First-principles data

formula	case	theory	remark	result
amorphous phase of In-Ga-Zn-O with 3:1:1 cation stoichiometry	In atom (neighbours O at 2.09, 2.14, 2.20 and 2.24 Å; H at 1.82 Å; nearest metal Ga at 3.17 Å; 1.82 Å from the defect) at an O vacancy holding two H (charge +2; as one H on metal and a hydroxyl; the missing O was bonded to 3 In; nearest metals In at 1.8 Å, In at 2.5 Å, In at 2.7 Å, Zn at 3.3 Å and In at 3.5 Å)	DFT (r2SCAN)	not checked against measurements; a learned potential made the glass; without the cell's charged background, about 0.2 eV higher per unit of positive charge; with the core hole its sign may differ	initial-state In 1s core-level shift (CLS) from the mean In binding energy in the defect-free film 0.40 eV; initial-state indium 1s core-electron binding energy minus that of the same atom without the defect 0.29 eV
amorphous phase of In-Ga-Zn-O with 5:1:6 cation stoichiometry	In atom (neighbours O at 2.12, 2.14, 2.17, 2.27, 2.33 and 2.41 Å; nearest metal Zn at 3.02 Å), melt-quench model no. 4, without defects	DFT (r2SCAN)	not checked against measurements; a learned potential made the glass	initial-state In 1s core-level shift (CLS) from the mean In binding energy in the defect-free film 0.09 eV
reduced-density amorphous InGaZnO4 (ρ = 5.53 g cm⁻³)	In atom (bonded to 6 O; 2.64 Å from the defect) at interstitial H (charge +1; as a hydroxyl; nearest metals Zn at 2.4 Å, In at 2.6 Å, In at 2.7 Å, Ga at 2.9 Å and In at 3.4 Å)	DFT (r2SCAN)	not checked against measurements; a learned potential made the glass; includes a lasting rearrangement of the glass; without the cell's charged background, about 0.2 eV higher per unit of positive charge; with the core hole its sign may differ	initial-state In 1s core-level shift (CLS) from the mean In binding energy in the defect-free film 0.07 eV; initial-state indium 1s core-electron binding energy minus that of the same atom without the defect -0.06 eV
amorphous In-Ga-Zn oxide (In:Ga:Zn = 1:1:4)	In atom (bonded to 6 O; to 5 O without the defect; 3.14 Å from the defect) at an O vacancy (charge +2; the missing O was bonded to 2 Ga and 1 Zn; nearest metals Zn at 2.6 Å, Ga at 3.0 Å, Zn at 3.1 Å, Ga at 3.1 Å and In at 3.1 Å)	DFT (r2SCAN)	not checked against measurements; a learned potential made the glass; includes a lasting rearrangement of the glass; without the cell's charged background, about 0.2 eV higher per unit of positive charge; with the core hole its sign may differ	initial-state In 1s core-level shift (CLS) from the mean In binding energy in the defect-free film -0.17 eV; initial-state indium 1s core-electron binding energy minus that of the same atom without the defect 0.12 eV
amorphous phase of In-Ga-Zn-O with 5:1:3 cation stoichiometry	In atom (neighbours O at 2.04, 2.04, 2.08 and 2.08 Å; nearest metal Zn at 3.22 Å; 2.37 Å from the defect) at an O vacancy (charge +2; the missing O was bonded to 4 In; nearest metals In at 2.2 Å, In at 2.4 Å, In at 2.4 Å, In at 2.4 Å and Zn at 3.6 Å)	DFT (r2SCAN)	not checked against measurements; a learned potential made the glass; without the cell's charged background, about 0.2 eV higher per unit of positive charge; with the core hole its sign may differ	initial-state In 1s core-level shift (CLS) from the mean In binding energy in the defect-free film 0.26 eV; initial-state indium 1s core-electron binding energy minus that of the same atom without the defect 0.50 eV
a-In-Ga-O (cation ratio In:Ga = 3:1)	In atom (neighbours O at 2.05, 2.14, 2.15, 2.19 and 2.19 Å; nearest metal Ga at 3.11 Å), melt-quench model no. 3, without defects	DFT (r2SCAN)	not checked against measurements; a learned potential made the glass	initial-state In 1s core-level shift (CLS) from the mean In binding energy in the defect-free film 0.37 eV
amorphous phase of In-Ga-Zn-O with 4:2:3 cation stoichiometry	In atom (bonded to 5 O; 3.14 Å from the defect) at an O vacancy (charge 0; the missing O was bonded to 2 In and 1 Ga; nearest metals Ga at 1.6 Å, In at 1.8 Å, In at 1.9 Å, In at 3.1 Å and Ga at 3.3 Å)	DFT (r2SCAN)	not checked against measurements; a learned potential made the glass; with the core hole its sign may differ	initial-state In 1s core-level shift (CLS) from the mean In binding energy in the defect-free film 0.21 eV; initial-state indium 1s core-electron binding energy minus that of the same atom without the defect 0.04 eV
amorphous phase of In-Ga-Zn-O with 4:1:1 cation stoichiometry	In atom (with a share of the trapped electrons; neighbours O at 2.12, 2.14, 2.23 and 2.33 Å; nearest metal Zn at 2.57 Å; 2.33 Å from the defect) at interstitial H (charge -1; as a hydroxyl; nearest metals In at 2.3 Å, Zn at 2.4 Å, In at 2.6 Å, In at 2.7 Å and In at 3.4 Å)	DFT (r2SCAN)	not checked against measurements; a learned potential made the glass; it may ionize in a larger cell; metals trap two of the electrons, and in HSE06 such forms are almost never as stable as charge +1; includes a lasting rearrangement of the glass; without the cell's charged background, about 0.2 eV higher per unit of positive charge; with the core hole its sign may differ	initial-state In 1s core-level shift (CLS) from the mean In binding energy in the defect-free film 0.04 eV; initial-state indium 1s core-electron binding energy minus that of the same atom without the defect -0.59 eV
a-In-Zn-O (cation ratio In:Zn = 2:1)	In atom (bonded to 6 O; to 5 O without the defect; 3.73 Å from the defect) at an O vacancy holding one H (charge +1; as H on metal; the missing O was bonded to 3 In; nearest metals In at 2.0 Å, In at 2.1 Å, In at 2.8 Å, In at 3.3 Å and In at 3.7 Å)	DFT (r2SCAN)	not checked against measurements; a learned potential made the glass; without the cell's charged background, about 0.2 eV higher per unit of positive charge; with the core hole its sign may differ	initial-state In 1s core-level shift (CLS) from the mean In binding energy in the defect-free film -0.03 eV; initial-state indium 1s core-electron binding energy minus that of the same atom without the defect -0.23 eV
amorphous phase of In-Ga-Zn-O with 2:1:1 cation stoichiometry	In atom (bonded to 6 O; 3.76 Å from the defect) at interstitial H (charge +1; as a hydroxyl; nearest metals Zn at 2.5 Å, Ga at 2.5 Å, In at 2.6 Å, Ga at 2.7 Å and In at 2.8 Å)	DFT (r2SCAN)	not checked against measurements; a learned potential made the glass; without the cell's charged background, about 0.2 eV higher per unit of positive charge; with the core hole its sign may differ	initial-state In 1s core-level shift (CLS) from the mean In binding energy in the defect-free film 0.13 eV; initial-state indium 1s core-electron binding energy minus that of the same atom without the defect 0.04 eV
a-In-Zn-O (cation ratio In:Zn = 1:3)	In atom (neighbours O at 2.14, 2.18, 2.19, 2.21, 2.24 and 2.62 Å; nearest metal Zn at 3.14 Å), melt-quench model no. 2, without defects	DFT (r2SCAN)	not checked against measurements; a learned potential made the glass	initial-state In 1s core-level shift (CLS) from the mean In binding energy in the defect-free film 0.17 eV
a-In-Zn-O (cation ratio In:Zn = 1:1)	In atom (bonded to 6 O; 2.94 Å from the defect) at interstitial H (charge +1; as a hydroxyl; nearest metals Zn at 2.3 Å, Zn at 2.5 Å, In at 2.6 Å, Zn at 2.9 Å and In at 2.9 Å)	DFT (r2SCAN)	not checked against measurements; a learned potential made the glass; without the cell's charged background, about 0.2 eV higher per unit of positive charge; with the core hole its sign may differ	initial-state In 1s core-level shift (CLS) from the mean In binding energy in the defect-free film 0.14 eV; initial-state indium 1s core-electron binding energy minus that of the same atom without the defect 0.26 eV
amorphous In2O3	In atom (bonded to 6 O; 3.74 Å from the defect) at an O vacancy holding two H (charge +2; as one H on metal and a hydroxyl; the missing O was bonded to 4 In; nearest metals In at 1.9 Å, In at 2.2 Å, In at 2.3 Å, In at 2.5 Å and In at 3.7 Å)	DFT (r2SCAN)	not checked against measurements; a learned potential made the glass; without the cell's charged background, about 0.2 eV higher per unit of positive charge; with the core hole its sign may differ	initial-state In 1s core-level shift (CLS) from the mean In binding energy in the defect-free film 0.34 eV; initial-state indium 1s core-electron binding energy minus that of the same atom without the defect 0.06 eV
amorphous phase of In-Ga-Zn-O with 2:1:2 cation stoichiometry	In atom (neighbours O at 2.09, 2.11, 2.12, 2.19 and 2.24 Å; nearest metal Ga at 3.25 Å; 2.36 Å from the defect) at an O vacancy (charge +2; the missing O was bonded to 2 In, 1 Ga and 1 Zn; nearest metals Zn at 2.0 Å, Ga at 2.4 Å, In at 2.4 Å, In at 2.4 Å and Zn at 3.2 Å)	DFT (r2SCAN)	not checked against measurements; a learned potential made the glass; includes a lasting rearrangement of the glass; without the cell's charged background, about 0.2 eV higher per unit of positive charge; with the core hole its sign may differ	initial-state In 1s core-level shift (CLS) from the mean In binding energy in the defect-free film 0.69 eV; initial-state indium 1s core-electron binding energy minus that of the same atom without the defect 0.51 eV
a-In-Zn-O (cation ratio In:Zn = 5:1)	In atom (bonded to 5 O; 2.97 Å from the defect) at an O vacancy holding two H (charge 0; as two H on metals; the missing O was bonded to 4 In and 1 Zn; nearest metals Zn at 1.7 Å, In at 2.4 Å, In at 2.6 Å, In at 2.7 Å and In at 2.7 Å)	DFT (r2SCAN)	not checked against measurements; a learned potential made the glass; with the core hole its sign may differ	initial-state In 1s core-level shift (CLS) from the mean In binding energy in the defect-free film -0.02 eV; initial-state indium 1s core-electron binding energy minus that of the same atom without the defect 0.19 eV
amorphous phase of In-Ga-Zn-O with 10:1:1 cation stoichiometry	In atom (bonded to 5 O; 2.95 Å from the defect) at interstitial H (charge -1; as H on metal; nearest metals In at 1.8 Å, In at 2.1 Å, In at 2.9 Å, In at 2.9 Å and In at 3.2 Å)	DFT (r2SCAN)	not checked against measurements; a learned potential made the glass; usually not the lowest form at this charge; without the cell's charged background, about 0.2 eV higher per unit of positive charge; with the core hole its sign may differ	initial-state In 1s core-level shift (CLS) from the mean In binding energy in the defect-free film -0.33 eV; initial-state indium 1s core-electron binding energy minus that of the same atom without the defect 0.03 eV
amorphous phase of In-Ga-Zn-O with 1:2:1 cation stoichiometry	In atom (bonded to 6 O; 3.68 Å from the defect) at interstitial H (charge -1; as H on metal; nearest metals Zn at 1.7 Å, Ga at 1.9 Å, Ga at 2.5 Å, Ga at 2.8 Å and Zn at 3.1 Å)	DFT (r2SCAN)	not checked against measurements; a learned potential made the glass; usually not the lowest form at this charge; includes a lasting rearrangement of the glass; without the cell's charged background, about 0.2 eV higher per unit of positive charge; with the core hole its sign may differ	initial-state In 1s core-level shift (CLS) from the mean In binding energy in the defect-free film -0.06 eV; initial-state indium 1s core-electron binding energy minus that of the same atom without the defect -0.30 eV
amorphous phase of In-Ga-Zn-O with 3:1:2 cation stoichiometry	In atom (bonded to 6 O; 3.87 Å from the defect) at interstitial H (charge -1; as a hydroxyl; nearest metals Ga at 2.4 Å, In at 2.6 Å, Zn at 2.7 Å, In at 2.7 Å and In at 2.9 Å)	DFT (r2SCAN)	not checked against measurements; a learned potential made the glass; metals trap two of the electrons, and in HSE06 such forms are almost never as stable as charge +1; includes a lasting rearrangement of the glass; without the cell's charged background, about 0.2 eV higher per unit of positive charge; with the core hole its sign may differ	initial-state In 1s core-level shift (CLS) from the mean In binding energy in the defect-free film -0.27 eV; initial-state indium 1s core-electron binding energy minus that of the same atom without the defect 0.15 eV
amorphous phase of In-Ga-Zn-O with 2:1:3 cation stoichiometry	In atom (with a share of the trapped electrons; neighbours O at 2.11, 2.13 and 2.17 Å; nearest metal Zn at 2.63 Å; 1.23 Å from the defect) at an O vacancy (charge 0; the missing O was bonded to 1 In and 2 Zn; nearest metals In at 1.2 Å, Zn at 2.3 Å, Zn at 2.4 Å, In at 3.0 Å and Zn at 3.1 Å)	DFT (r2SCAN)	not checked against measurements; a learned potential made the glass; includes a lasting rearrangement of the glass; with the core hole its sign may differ	initial-state In 1s core-level shift (CLS) from the mean In binding energy in the defect-free film 0.47 eV; initial-state indium 1s core-electron binding energy minus that of the same atom without the defect 0.19 eV
amorphous phase of In-Ga-Zn-O with 3:2:1 cation stoichiometry	In atom (neighbours O at 2.06, 2.08, 2.12, 2.54 and 2.54 Å; H at 1.74 Å; nearest metal Zn at 3.03 Å; 1.74 Å from the defect) at interstitial H (charge -1; as H on metal; nearest metals In at 1.7 Å, In at 2.0 Å, Ga at 2.6 Å, Ga at 2.7 Å and Ga at 3.5 Å)	DFT (r2SCAN)	not checked against measurements; a learned potential made the glass; usually not the lowest form at this charge; without the cell's charged background, about 0.2 eV higher per unit of positive charge; with the core hole its sign may differ	initial-state In 1s core-level shift (CLS) from the mean In binding energy in the defect-free film -0.34 eV; initial-state indium 1s core-electron binding energy minus that of the same atom without the defect 0.05 eV
amorphous phase of In-Ga-Zn-O with 1:1:2 cation stoichiometry	In atom (bonded to 6 O; 3.88 Å from the defect) at interstitial H (charge -1; as H on metal; nearest metals Ga at 1.6 Å, Zn at 2.1 Å, Ga at 2.6 Å, Zn at 2.7 Å and Ga at 3.1 Å)	DFT (r2SCAN)	not checked against measurements; a learned potential made the glass; usually not the lowest form at this charge; without the cell's charged background, about 0.2 eV higher per unit of positive charge; with the core hole its sign may differ	initial-state In 1s core-level shift (CLS) from the mean In binding energy in the defect-free film -0.56 eV; initial-state indium 1s core-electron binding energy minus that of the same atom without the defect -0.19 eV
amorphous In-Ga oxide (In:Ga = 1:5)	In atom (bonded to 5 O; 3.91 Å from the defect) at an O vacancy (charge 0; the missing O was bonded to 3 Ga; nearest metals Ga at 1.4 Å, Ga at 1.5 Å, Ga at 2.3 Å, Ga at 2.7 Å and Ga at 3.4 Å)	DFT (r2SCAN)	not checked against measurements; a learned potential made the glass; includes a lasting rearrangement of the glass; with the core hole its sign may differ	initial-state In 1s core-level shift (CLS) from the mean In binding energy in the defect-free film 0.29 eV; initial-state indium 1s core-electron binding energy minus that of the same atom without the defect -0.03 eV